DFT results

compound, space group, system, method, remark, result
K2NaRhF6 (110), No. 225, 11.8 Å thick layer, DFT-PBEsol, -, VBM depth below vacuum 4.94 eV
GdCoPb2Si, Fmm2, -, DFT-PBEsol, -, incompressibility 81 GPa
Ti2TaW2Mo4, C2/m, "(001) surface, 6.7 Å film", DFT-PBEsol, -, mean density of states in a window of roughly ±0.2 eV centred on E_F 1.117 states/eV per atom
Ba8Pt3S, No. 166, -, DFT-HSE06, -, mean density of states in a window of roughly ±0.4 eV centred on E_F 0.606 states/eV per atom; G_VRH 6.54 GPa; aggregate Young's modulus Y (VRH) 17.17 GPa; stiffness matrix element C11 34.02 GPa; stiffness matrix element C12 11.82 GPa; stiffness matrix element C13 7.65 GPa
RbCdGeAs2 (001), No. 2, 12.2 Å thick layer, DFT (LDA), -, VBM depth below vacuum 4.23 eV
Hf3VN4, No. 221, -, DFT-PBEsol, not the ground state, ν_H 0.244; v_L (polycrystal) 6.342 km/s; aggregate shear-wave velocity V_S 3.689 km/s; θ_D^el 549.5 K
Au3In4Bi3 (11-20), No. 156, 6.7 Å thick layer, DFT-r2SCAN, -, surface energy per unit area 0.38 J m⁻²
SnSi11, No. 6, "Si-site B (B_Si) (site 6 of 11), sublattice concentration 1/22", DFT (LDA), doubtful: it includes the strain energy of another functional's geometry, substitutional energy 0.83 eV
V4N2PAs, P-6m2, "C substituting for N, 1 in 8", DFT-HSE06, -, mean density of states in a window of roughly ±0.4 eV centred on E_F 0.482 states/eV per atom
Sc6ZrSe8, I4/mmm, -, DFT-r2SCAN, -, mean density of states in a window of roughly ±0.4 eV centred on E_F 0.570 states/eV per atom
AgCu3Al2 (11-20), No. 156, 8.2 Å thick layer, optPBE-vdW, -, mean density of states in a window of roughly ±0.2 eV centred on E_F 0.326 states/eV per atom
V3Te, Pm-3n, -, DFT-r2SCAN, -, atomic volume 14.6 Å³ per atom
RhNiAl2, -, "(110) film, slab thickness of about 12 Å", DFT-HSE06, -, work function 4.91 eV
Ti12AgZn3, P4/mmm, "neutral Zn vacancy (site 2 of 2), 32-atom cell", DFT-PBEsol, -, mean density of states in a window of roughly ±0.4 eV centred on E_F 1.400 states/eV per atom
A15 Nb3Si, -, "Si-site Pd (Pd_Si), sublattice concentration 1/8", DFT-r2SCAN, -, substitutional energy 0.94 eV
LiYbCu2P2, P-3m1, "(10-10) surface, 13.6 Å film", MS0, -, mean density of states in a window of roughly ±0.2 eV centred on E_F 0.093 states/eV per atom
FeRuAl6, No. 31, -, DFT (LDA), doubtful: it includes the strain energy of another functional's geometry, formation energy referenced to the P42/mnm phases of FeAl3 and RuAl3 5.361 meV/atom
Ta4Nb4CN3, No. 156, -, DFT-r2SCAN, -, cell parameter a 3.113 angstrom; c lattice constant 19.50 angstrom
Ag2GaBO4, No. 82, "Ga-site Zn (Zn_Ga), sublattice concentration 1/5", DFT-r2SCAN, -, cell parameter a 4.882 angstrom; c lattice constant 7.551 angstrom; mean distance between the dopant and its 4 nearest neighbours 1.948 angstrom; change in cell volume per atom 0.089 %
half-Heusler TiPtGe, F-43m, -, mBEEF, -, calculated widest DOS gap near the Fermi level E_F 1.064 eV; calculated occupied-unoccupied gap 1.064 eV
La5Y3S8, R-3m, -, DFT-r2SCAN, -, calculated widest DOS gap near the Fermi level E_F 1.615 eV; calculated occupied-unoccupied gap 0.000 eV
MgPbTeSe, No. 2, -, r2SCANh, -, calculated E_gap 1.35 eV
MnBiSe2Br, -, "(001) film, ~13 Å thick, outermost Bi replaced by Sb", DFT-PBEsol, -, calculated E_gap 0.00 eV
ordered SnSi1.5Ge0.5C2 (010), No. 44, 3.4 Å thick layer, r2SCAN+SOC, doubtful, mean density of states in a window of roughly ±0.2 eV centred on E_F 0.182 states/eV per atom